r²SCAN, of the electrons alone, at long wavelengths gives Cs1 P2 Pd1 Tl1 (space group Cmcm, orthorhombic) a n_max − n_min of 1.066 and a refractive index n of 3.791.
PBEsol, fully quasi-harmonic gives Ba1 Pb1 Sn1 (space group P3m1, trigonal) a full-QHA αV/3 at room temperature (PBEsol) of 16.5 ppm/K.
r²SCAN, from the optical spectrum gives Mg6Ta2CdC (space group P-3m1) an intraband plasma frequency of 4.39 eV.
r2SCAN meta-GGA predicts that Dy1 S1 (space group Fm-3m, cubic) has a modulus of rigidity of 49 GPa and an elastic modulus of 128 GPa.
r2SCAN meta-GGA predicts that Mo2 S2 Sb1 (space group P21/m, monoclinic) has a mass per unit volume of 6.53 g/cm^3, a signed distance to the hull of all other phases (positive above) of -7 meV per atom, a cohesive energy Ec of 4.55 eV per atom and a DOS at the Fermi level of 0.36 per eV per atom.
r2SCAN meta-GGA predicts that B1 F6 Lu1 (space group Pnma, orthorhombic) has a calculated band-gap energy of 8.07 eV.
DFT (PBE) gives As2 Li2 Sr2 Te1 (space group R-3m, rhombohedral) (gap: own, wavelength: 589, thickness: 500) a calculated offset of the absorption edge above Eg of 0.69 eV, a calculated Kane parameter Ep for the transition across the lowest direct bandgap of 0.56 eV, a polarization anisotropy of the absorption onset of 0.11 eV, an α at λ = 589 nm of 11.50 per μm and a theoretical maximum solar cell efficiency for a film 500 nm thick of 1.5 %.
Boltzmann equation in r²SCAN gives N4 Ra1 V2 (space group I4/mmm, tetragonal) (temperature: 300) an average κL at room temperature (BTE, r2SCAN) of 5.62 W/m·K.
r2SCAN meta-GGA predicts that Br3 O1 W1 (space group P42/mnm, tetragonal) has a magnetic moment per atom of 0.00 μB/atom.
DFT (PBE) gives Cu2 Ru3 Ti4 (space group I4/mmm, tetragonal) a calculated band-gap energy of 0.00 eV.
HSE06 hybrid DFT predicts that β-Ga2Se3 (space group Cc) has a calculated band-gap energy of 1.94 eV. Experiment gives it a band gap of 1.98 eV (β, 300 K, indirect, optical absorption).
r²SCAN with independent particles and optB86b-vdW's gap predicts that alpha-As2Te3 has an independent-particle electronic dielectric constant of 48.19 and a polarization anisotropy of the absorption onset of 0.16 eV.